compound  system  functional  remark  Bader net atomic charge of the reacting Ru at the saddle point [e]  Bader net atomic charge of the reacting Ti at the saddle point [e]  Bader net atomic charge of the reacting N at the saddle point [e]
Ru(0001) (clean surface)  reaction Ti(NMe2)4 → Ti(NMe2)3* + NMe2* (Ti(NMe2)4 = tetrakis(dimethylamido)titanium) at a full inhibitor layer of (dimethylamino)trimethylsilane (bound by SiMe3(NMe2) → SiC5H14N* + ½ H2; 1.9 per nm²), 1.57 nm² surface unit cell  r2SCAN+rVV10  the inhibitors move aside, over an unknown barrier  -0.09  1.87  -1.14